InVF3 (R-3) by r2SCAN+U => magnetic moment 0.0 μB/atom
CoCl2 (Pbca) by DFT-PBE => magnetic moment 0.3 μB/atom
NaBTeO5 (P-1) by DFT (r2SCAN) => magnetic moment 0.0 μB/atom
RbNa5As2 (P3m1) by r2SCAN+rVV10 => density 2.59 g/cm³, energy above competing phases 31 meV/atom, cohesive energy 2.07 eV/atom
CaCdZn (Imm2) by DFT (r2SCAN) => formation energy -0.3 eV/atom
Rb2SrCr2O8 (R-3m) by hybrid DFT (HSE06) => calculated band gap 4.4 eV
I (C2/m), no spin by r2SCAN+D3 => formation energy 0.0 eV/atom
CsLi2TlCl4 (P4/mcc) by r2SCAN+rVV10 => magnetic moment 0.0 μB/atom
BaMg2Br6 (P-31m) by r2SCAN+rVV10 => formation energy -1.9 eV/atom
Ni2F7 (Cm) by r2SCAN+U (remark: the magnetic order is undecided) => largest atomic moment 2.01 μB, magnetisation 0.32 T, lead of parallel spins over the best other order 1 meV per magnetic atom
Si2O3(OH)2 (C2) by r2SCAN+rVV10, harmonic => lowest optical phonon at Γ (negative if imaginary) by r2SCAN 54 cm⁻¹, highest phonon at Γ without the LO shift by r2SCAN 3313 cm⁻¹, lowest phonon among the waves that double the cell (negative if imaginary) by r2SCAN 28 cm⁻¹, most imaginary phonon (negative, or 0 if there is none) by r2SCAN 0 cm⁻¹, top of the phonon spectrum by r2SCAN 3382 cm⁻¹, mean phonon frequency by r2SCAN 785 cm⁻¹
SiBr3 (C2/m) by hybrid DFT (HSE06) => calculated least direct gap 5.17 eV